Within rev-vdW-DF2//r2SCAN+rVV10, the reaction O-H* + Hf(MeCp)2Me2 → O-Hf(MeCp)Me2* + MeCpH (Hf(MeCp)2Me2 = dimethylbis(methylcyclopentadienyl)hafnium) on TiN(111) with θ(O) = 1 at the next N sites and θ(H) = 1/3 on top of the O (simulation cell cross-section 1.62 nm²) (remark: not checked against measurements) is found to have a reaction energy from the separated reactants to the separated products of -0.75 eV. The reaction N-H* + Ru(tmm)(CO)3 → N-Ru(CO)3(tmm·H)* (Ru(tmm)(CO)3 = tricarbonyl(trimethylenemethane)ruthenium) at a full inhibitor layer of phenol (bound by phenol → C6H5O* + H*; 1.7 per nm²) on a-Si3N4 with 4.3 NH2/nm² and 4.3 NH/nm² (simulation cell cross-section 1.16 nm²) was studied in HSE06-D3(BJ)//r2SCAN+rVV10 (remark: not checked against measurements; its edge-sharing tetrahedra may be unusually reactive; one patch of a glass that a learned potential made; the slab has a lower form), where its reaction energy with the products still adsorbed, referenced to the separated reactants equals 0.15 eV. The reaction Ge-H* + SiCl4 → Ge-SiCl3* + HCl on H-covered Si0.5Ge0.5(100)-(2×1) in which both atoms of every dimer carry one H each (simulation cell cross-section 1.22 nm²) was studied in HSE06-D3(BJ)//r2SCAN+rVV10 (remark: not checked against measurements; one random arrangement of the alloy; other bonds change too), where its reaction energy with the products still adsorbed, referenced to the separated reactants equals -0.17 eV, its reaction energy from the separated reactants to the separated products equals 0.03 eV and its gaseous product desorption energy equals 0.19 eV. Within rev-vdW-DF2//r2SCAN+rVV10, the reaction C2H5O* → C2H5* + O* at a full inhibitor layer of ethanol (bound by EtOH → C2H5O* + ½ H2; 5.9 per nm²) on Mo (110), bare (simulation cell cross-section 1.54 nm²) (remark: r2SCAN+rVV10 missed its lab check on layers' densities and losses; the products may lie far above their lowest places; the reference surface relaxed to a lower form) is found to have an energy change of reaction, with the products still adsorbed of -0.68 eV.